Nb2TeSe3 (P3m1, trigonal)
functional: r2SCAN+rVV10
electrons per atom (filled shells, Nb 4d): 4.1
band centre from the Fermi level (filled shells, Nb 4d): -2.76 eV
electrons per atom (filled shells, Te 5s): 1.8
band centre from the Fermi level (filled shells, Te 5s): -11.07 eV
electrons per atom (filled shells, Te 5p): 4.1
band centre from the Fermi level (filled shells, Te 5p): -2.72 eV

MnSb2F12 (P-1, triclinic)
functional: r2SCAN+U+rVV10
electrons per atom (filled shells, F 2p): 5.6
band centre from the valence band top (filled shells, F 2p): -3.57 eV

Mn2Ni9Zn (P4/mmm, tetragonal)
functional: DFT (r2SCAN)
electrons per atom (filled shells, Mn 3d): 5.7
band centre from the Fermi level (filled shells, Mn 3d): -2.56 eV
electrons per atom (filled shells, Ni 3d): 8.8
band centre from the Fermi level (filled shells, Ni 3d): -2.03 eV
electrons per atom (filled shells, Zn 3d): 10
band centre from the Fermi level (filled shells, Zn 3d): -7.27 eV

ThCo2GeC (Cmcm, orthorhombic)
functional: DFT (r2SCAN)
electrons per atom (filled shells, Th 6d): 2.7
electrons per atom (filled shells, Th 5f): 0.6
band centre from the Fermi level (filled shells, Th 5f): -2.42 eV
electrons per atom (filled shells, Co 3d): 7.8
band centre from the Fermi level (filled shells, Co 3d): -2.42 eV
electrons per atom (filled shells, Ge 4s): 1.4